Simulation summary

Crystal, Symmetry, Case, measured, Functional, Result
H₈MnPu, "P4/nnc, No. 126", -, -, DFT (r2SCAN), calculated least direct gap 0.82 eV
Cs₃F₅Sr, "Amm2, No. 38", -, -, hybrid DFT (HSE06), calculated least direct gap 7.13 eV
Ba2SrMoO6, I4/m, no spin, -, DFT (PBE), calculated least direct gap 2.34 eV
zircon-type bismuth vanadate, -, -, -, hybrid DFT (HSE06), calculated least direct gap 3.75 eV
Cu₃I₃PtTe₂, "P3̄m1, No. 164", -, -, hybrid DFT (HSE06), calculated least direct gap 0.71 eV
MoI₃ (molybdenum triiodide), "R3̄, No. 148", -, -, r2SCAN+U+rVV10, calculated least direct gap 2.26 eV
BiKO₂, "Fdd2, No. 43", -, -, r2SCAN+rVV10, calculated least direct gap 3.01 eV
Be₁₂C₇Mn₂, "R3̄, No. 148", -, -, DFT (r2SCAN), calculated least direct gap 1.42 eV
MgB₂O₄ (magnesium metaborate), "P2₁/c, No. 14", -, -, PBE0, calculated least direct gap 7.92 eV; density 2.76 g/cm³
BaF₆Pb₂, "P6̄2m, No. 189", -, -, PBE0, calculated least direct gap 5.51 eV; density 7.42 g/cm³; energy above competing phases 50 meV/atom
Ca₄OSb₂, "P2₁/m, No. 11", -, -, hybrid DFT (HSE06), calculated least direct gap 1.13 eV
GeMnO₆Sr₂, "Fm3̄m, No. 225", -, -, r2SCAN+U, calculated least direct gap 0.66 eV
m-gallium telluride, -, -, "band gap 1.8 eV (layered, 0 K)", DFT (PBE), calculated least direct gap 1.29 eV
NbTe2I2, C2/m, -, -, hybrid DFT (HSE06), calculated least direct gap 1.09 eV
BiOBr (bismuth oxybromide), "P2₁3, No. 198", -, "BiOBr (P4/nmm): smallest direct gap 3.0 eV (293 K, optical absorption); BiOBr (tetragonal, P4/nmm): density 8.11 g/cm³", HSEsol, calculated least direct gap 3.51 eV; density 7.98 g/cm³; energy above competing phases 218 meV/atom
AgLa₂O₆Ru, "Pnnm, No. 58", -, -, DFT (r2SCAN), calculated least direct gap 1.42 eV
BiF₂OTl, "P4/nmm, No. 129", -, -, hybrid DFT (HSE06), calculated least direct gap 3.85 eV
Hg₄MnTe₅, "I4̄, No. 82", -, -, hybrid DFT (HSE06), calculated least direct gap 0.70 eV
Cl₃CrLi, "Cc, No. 9", -, -, r2SCAN+rVV10, calculated least direct gap 0.42 eV
tetragonal perovskite bismuth cobaltite, -, -, -, DFT (PBE), calculated least direct gap 0.84 eV
FeK₂O₅Y₂, "P1, No. 1", -, -, r2SCAN+U, calculated least direct gap 1.50 eV
CaIBr (calcium bromide iodide), "P2₁/c, No. 14", -, -, DFT (PBE), calculated least direct gap 4.32 eV
Cs2SrHgBr6, Fm-3m, -, -, hybrid DFT (HSE06), calculated least direct gap 3.36 eV
Ba₈Co₈O₂₃, "Cm, No. 8", -, -, r2SCAN+U, calculated least direct gap 0.77 eV